Simulation summary

- clean Mo(110) surface, F atom (bonded to 3 Mo of the surface; one of 4 alike) of reacted SF4 (split into S (on Mo) and 4 × F (on Mo)), areal coverage of 0.89 per square nanometer: r2SCAN ΔSCF on r2SCAN+rVV10 geometries (remark: its lab check passed, but had no case like this; other products may be lower) F 1s binding energy (referenced to the Fermi level, calibrated to one measured line) 684.71 eV
- single antimony adatom on the clean (100) surface of silicon with a p(2×2) buckled-dimer reconstruction: HSE06//r2SCAN+rVV10 (remark: the same calculation in r2SCAN+rVV10 missed its lab check on barriers; the adatom is metastable, as it's lower once it enters or rearranges the surface; probably depends on the cell's size) adatom migration barrier for hopping in the second most favorable direction 1.311 eV
- hydroxylated monoclinic HfO2(-111), with 2.3 terminal OH, 2.3 bridging OH and 2.3 H2O per nm², reaction O-H* + SiH(NMe2)3 → O-SiH(NMe2)2* + HNMe2 (first ligand exchange), 1.31 nm² cell: r2SCAN+rVV10 ΔZPE‡ (transition state minus adsorbed state) 0.10 eV, ZPE correction to the apparent activation barrier, measured from the separated reactants 0.09 eV, ZPE correction to the adsorption energy of the unreacted adsorbed state -0.01 eV, ZPE(separated products) − ZPE(separated reactants) -0.01 eV
- W (space group Im-3m), ordered alloy with Hf on 1 of 16 W sites, neutral W15Hf cell of symmetry Pm-3m, in tension along [100], other stresses relaxed: RPBE true tensile stress σ at ε = 1% 3.70 GPa, true tensile stress σ at ε = 2.5% 8.76 GPa, true tensile stress σ at ε = 5% 15.7 GPa, true tensile stress σ at ε = 7.5% 20.7 GPa, true tensile stress σ at ε = 10% 24.1 GPa, true tensile stress σ at ε = 12.5% 26.1 GPa
- gaseous TaEt, name: ethyltantalum: binary-encounter-Bethe (BEB) theory on G0W0 levels//ωB97X-D3(BJ) (remark: not checked against measurements) maximum total electron-impact ionization cross section 14.1 Å², electron energy at the ionization cross section maximum 58 eV
- wurtzite-type ZnO(0001) capacitor with C-terminated TaC(111) electrodes at zero bias, 8-cation-layer monodomain film, abrupt interfaces, NaCl-type TaC strained to match: r2SCAN+rVV10 (remark: this method missed its lab check; carriers spilled into the film in r2SCAN+rVV10, so barriers and fields reflect a pinned band edge, not the interface; includes any change in the interface's bonding) ΔΦB for electrons (P away from electrode − P toward electrode) -1.88 eV, λ_eff -0.088 angstrom
- zinc-blende Si0.5Ge0.5, gallium-vacancy pair (Ga_Si–Va_Ge), ordered alloy, total magnetic moment 1 μB for q = 0 and 2 μB for q = -1: HISS (remark: the same atoms are lower as another defect; the spin is unsure; such values missed their lab check) 0 K emission peak width (FWHM) for capture of a CBM electron by the 0 charge state 0.12 eV
- α-aluminum oxide (space group No. 167), germanium-zirconium pair (Ge_Al–Zr_Al), charge +1, spin 1/2, about C3 symmetry, nucleus: Ge with 3 O at 1.82 Å, part of the defect and with the most spin: PBEsol on HSE06 geometries (remark: this charge is never the stable one) ⁷³Ge quadrupolar coupling constant 11.1 MHz, spin-up minus spin-down electron count in the atom's Voronoi cell 0.340 electrons
- β-silicon nitride (space group No. 176), silicon-silicon pair (Si_N–Si_N), charge -1, spin 1/2, on the N site with 3 Si at a mean 1.73 Å and the N site with 3 Si at a mean 1.73 Å, about C1 symmetry, nucleus: Si with 4 N at 1.70 to 1.77 Å, 2.99 Å from the atom with the most spin: HSE06 (remark: this charge is never the stable one; the isotropic part lacks core polarization) ²⁹Si A-tensor principal component of least magnitude -45.5 MHz, ²⁹Si hyperfine parameter A2 (principal values ordered by magnitude) -45.6 MHz, largest-magnitude principal value of the ²⁹Si hyperfine tensor -53.9 MHz
- non-crystalline Ga-Zn oxide of metal composition Ga:Zn = 1:1, O atom (bonded to 2 Ga and 2 Zn; 2.60 Å from the defect) at an O vacancy (charge +2; the missing O was bonded to 2 Ga and 2 Zn; nearest metals Ga at 2.2 Å, Zn at 2.4 Å, Zn at 2.5 Å, Ga at 2.6 Å and Ga at 3.2 Å): r2SCAN (remark: such values missed their lab check; a learned potential made the glass) ¹⁷O NMR quadrupolar coupling parameter C_Q 2.78 MHz, quadrupole asymmetry parameter η 0.65
- Dy2O3 (dysprosia) (space group No. 206), carbon substituting for oxygen, Δμi = 0 for all elements, relative to the elemental phases: HSE06 (remark: an unsure finite-size correction; the guest's 4f shell is frozen; not checked against measurements) ΔEf(q = +6) with the Fermi energy at the VBM -4.68 eV
- clean Ge(001)-2x1, reaction BH3(g) → BH2* + H* (dissociative adsorption; BH2 goes to the B atom and H to the Ge atom) at the two atoms of one dimer (bare Ge and bare B), 2.56 nm² surface cell: rev-vdW-DF2//r2SCAN+rVV10 (remark: r2SCAN+rVV10 missed its lab check on barriers; a higher saddle may lie on the way; a lower path may exist; the saddle covers only a later part of the step; the saddle covers only part of the step) barrier for the reverse reaction 0.13 eV
- monoclinic zirconium dioxide, niobium-hydrogen pair (Nb_Zr–H_i), charge -1, spin 1/2, about C1 symmetry, nucleus: Zr with 7 O at 2.07 to 2.27 Å, 3.53 Å from the atom with the most spin: HSE06 (remark: hardly checked against measurements for such a metal; the isotropic part is numerically unsure by about 3 MHz; the isotropic part lacks core polarization) A(⁹¹Zr) principal value (smallest in magnitude) -4.17 MHz, A(⁹¹Zr) principal value (middle in magnitude) -4.75 MHz, A(⁹¹Zr) principal value (largest in magnitude) -4.97 MHz
- (OH + H)/Ge(100)-(2×1) (one pair per dimer, all OH on one side of the row), surface O atom (bonded to H and Ge, and to In of the adsorbate; 1.1 Å below the adsorbate-free surface's top heavy atom) beside reacted InMe3 (split into C2H6In (on O) and CH3 (on Ge)), areal coverage of 0.78 per square nanometer: r2SCAN ΔSCF on r2SCAN+rVV10 geometries (remark: its lab check passed, but had no case like this; other products may be lower) O 1s binding energy (referenced to the vacuum level of the adsorbate-free surface, calibrated to one measured line) 535.60 eV
- wurtzite AlN (space group P63mc), C on N's site next to Hf on Al's site, charge 0, C3v symmetry, atom: the defect's C, with 3 Al and 1 Hf as neighbours: RPBE at r2SCAN's lattice Einstein frequency along the stiffest axis (all other atoms fixed) 756 cm-1
- HF/fluorinated anatase TiO2(001) at 3.1 HF per nm², with 4.7 terminal F per nm², removal of one surface atom as H2O(g), 1.28 nm² surface cell: rev-vdW-DF2//r2SCAN+rVV10 (remark: not checked against measurements; a rebuilt layer, which a real surface needn't reach; an upper bound) E_rem, lowest value among the sites found, any ligands sourced from the surface 1.03 eV
- Rh(111) clean surface, reaction WF5* → WF4* + F* (further dissociation; following WF6 → WF5* + F*; the grafted W is bonded to three Rh of the surface), 0.99 nm² surface cell: r2SCAN+rVV10 (remark: not checked against measurements; r2SCAN+rVV10's magnetism here may be an artefact) reaction energy ΔE 0.08 eV
- 4H-silicon carbide, vanadium substituting for silicon, 4H polytype, charge 0, spin 1/2, on the quasi-cubic site of Si, about Cs symmetry, nucleus: V with 4 C at 1.95 to 1.99 Å, part of the defect and with the most spin: PBEsol on HSE06 geometries (remark: not checked against measurements; a mean over unlike nuclei or directions; not a gapped ground state in this method) ⁵¹V quadrupolar coupling constant -3.39 MHz
- aqueous cleavage of the Si-H bond of SiH(CH3)2-H (a cluster model of hydrogen-rich SiC or SiCO) by F⁻, with 3 extra explicit water molecules and 1 M etchant, via an associative route: PBE0-D3(BJ)/SMD//B3LYP-D4 (remark: this method missed its lab check; in ωB97M-V/SMD it lies below a neighboring minimum, so is no barrier from that side) ΔG(isolated reactants → transition state 2) for cleavage of the Si–H bond at 25 °C 90.4 kJ mol⁻¹
- TaAl3 (tantalum trialuminide) (space group No. 139), D0_22, uniaxial-strain loading perpendicular to (100), no lateral relaxation: r2SCAN volumetric strain at a tensile strain of 1.2% 1.2 %, volumetric strain at a tensile strain of 3% 3.0 %, volumetric strain at a tensile strain of 6% 6.0 %, volumetric strain at a tensile strain of 9% 9.0 %, volumetric strain at a tensile strain of 12% 12.0 %, volumetric strain at a tensile strain of 15% 15.0 %
- CaF2 (space group Fm-3m), cleavage on the (100) plane, fluorite-type structure, a cut that shares one atomic plane's atoms between the two sides, with F outermost on both sides: PBEsol on rescaled r2SCAN geometries (remark: not checked against measurements; may depend on the slab's thickness) relaxed work of separation W_sep in the 1×1 surface cell (both surfaces combined) 1.816 J/m²
- α-cristobalite SiO2(101) with a single-silanol density of 4.9 nm⁻², gain peak (mostly the O-H stretch of weakly hydrogen-bonded OH bonded to Si; the 2nd highest in wavenumber of 3 such) in the infrared difference spectrum (after less before, reacting groups only, field normal to the surface, 20 cm-1 line width) of the step O-H* + MoOCl4 → O-MoOCl3* + HCl, cell area 1.6 nm²: r2SCAN+rVV10 (remark: such values missed their lab check in r2SCAN+rVV10; the product may have lower forms) harm. freq. 3749 cm-1
- free-standing (010) slab of polar orthorhombic (Pca21) Hf0.5Zr0.5O2 with 6 cation layers, polarization along c, alternating Hf/Zr cation planes, 27 Å² surface cell with 1 O added per face in a peroxo configuration: r2SCAN on r2SCAN+rVV10 geometries (remark: not checked against measurements; the bare film is only metastable) adsorption energy per O atom as peroxide, relative to the bare film and O2 (negative if favorable) 0.084 eV
- GaAlAs2 (P-4m2) with Be on 3.12% of the Al sites (3.4×10²⁰ cm⁻³), ordered alloy, periodic array of neutral dopants, at the undoped r2SCAN lattice, no spin-orbit coupling: r2SCAN (remark: not checked against measurements) ΔE_VBM (doped minus undoped, host cores aligned) 0.044 eV, Bloch character retained by the valence band edge 98 %, fraction of the valence band edge state on beryllium 0.5 %, EC(doped) − EC(undoped) with the host cores aligned 0.021 eV, unfolded spectral weight of the conduction band minimum 100 %, percentage contribution of beryllium to the conduction band minimum (CBM) 0.1 %